Calculated properties

zinc blende AlN, at 6 GPa by vdW-DF-cx -> theoretical energy gap 3.28 eV [experiment: AlN (zincblende, F-43m) at ambient pressure: band gap 5.4 eV (298 K)]